Computed values

| crystal | space group | theory | result |
|---|---|---|---|
| ordered In0.5Ga0.5N | Pmc21 | r2SCAN | electron m* (∥ a) 0.11 mₑ; electron effective mass along [001] 0.11 mₑ; electron m* (∥ b) 0.11 mₑ |
| Y2Cl3 | C2/m | r2SCAN+rVV10 | electron m* (∥ b) 0.97 mₑ; effective mass of electrons at an angle of 7° to the crystallographic c axis 1.5 mₑ; effective mass of conduction electrons along a direction inclined 7° to the reciprocal lattice vector a* 5.4 mₑ |